Calculated properties

Compound, Symmetry, Case, Method, Remark, Result
ZrTa2Mo2C5, C2/m, -, PET-OMat-S (machine-learned potential), -, shear modulus (VRH average) 175.9 GPa; Young's modulus (Voigt–Reuss–Hill average) 434.2 GPa; ν (Hill average) 0.234; longitudinal sound speed in the polycrystalline material 6.998 km s⁻¹; vt (polycrystal) 4.124 km s⁻¹; elastic Debye temperature θD 606.0 K
anti-CdI2-type Ti2O, P-3m1, -0.5% uniaxial strain along [0001], PET-OMat-S (machine-learned potential), -, average volume per atom 12 Å^3/atom
Cu5Ge, R32, -0.75% uniaxial strain along [11-20], r2SCAN, -, average volume per atom 12 Å^3/atom
Mo2ReSnS8, Pm, -, HSE06+D3(BJ), doubtful: it includes the strain energy of another functional's geometry, formation energy -0.6 eV/atom
CaY2Au2AgIn3, Imm2, -, r2SCAN+rVV10+SOC, doubtful: it includes the strain energy of another functional's geometry, formation energy -0.8 eV/atom
CrFCl2, Immm, -, PBEsol+DMFT, -, largest screened d-shell local moment in the paramagnetic phase 3.007 μB; maximum instantaneous local moment of a d shell 3.144 μB
CsSe3, P-1, +2.4% axial strain along [001] at fixed cross-section, LDA, -, average electron effective mass 1.04 m_e
Zr4Ir3RhPt4Zn4, P-43m, -, MACE-MPA-0 (machine-learned potential), without LO-TO splitting, top zone-centre optical mode 210 cm⁻¹
Sr3CaAg8, C2, at a pressure of 1 GPa, r2SCAN, -, average volume per atom 24 Å^3/atom
silver hexafluorotitanate, P-31m, -, rMS-RPBEl, -, formation energy -2.2 eV/atom
chromium monosilicide, P213, -4.5% axial strain along [110] at fixed cross-section, BEEF-vdW, -, "density of states within about 0.2 eV of the Fermi energy 1.048 states/eV per atom; strain-induced change in total energy 32.31 meV atom⁻¹; σ (uniaxial, tension positive) -19.64 GPa"
CaPt2GaPb, P4/nmm, -2.4% biaxial strain in the (001) plane, v2-sregTM, -, density of states within about 0.2 eV of the Fermi energy 0.467 states/eV per atom
Nb4Ti4Ru4Al3Ga, P-43m, -, PBEsol, -, formation energy -0.3 eV/atom
C14H18Ag2Cl4N2, C2/m, ε_biax = -1.5% in the (001) plane, HSE06+D3, -, average volume per atom 11 Å^3/atom
MgZn3S2TeSe, Pm, -, r2SCAN, -, formation energy -0.9 eV/atom
CuAg3Al3, R3m, -, EAM (force field), -, compression modulus 106 GPa